First-principles data

Crystal	Space group	Functional	Mean distance from the Pt site to its 12 nearest neighbours [Å]
Co2Pd3Pt4	C2/m	PBEsol	2.712